| Formula | Space group | Method | Magnetic moment [μB/atom] |
|---|---|---|---|
| KMg$_{2}$(CO$_{3}$)$_{2}$(HCO$_{3}$)·2H$_{2}$O | #1 | PBE0 | 0.0 |
| Mn$_{4}$KAsS$_{3}$ | #65 | r2SCAN | 0.0 |
| Rb3InH6 | P21/c | r2SCAN | 0.0 |
| RuRa$_{2}$Br$_{6}$ | #225 | r2SCAN+rVV10 | 0.0 |
| KRbBr$_{2}$ | #166 | r2SCAN+rVV10 | 0.0 |
| ZnCo2F6 | Immm | r2SCAN+rVV10 | 0.0 |
| La2MnTiO6 | P21/c | PBE | 0.0 |
| LiNi2MnO4 | I4/mcm | r2SCAN+U | 0.5 |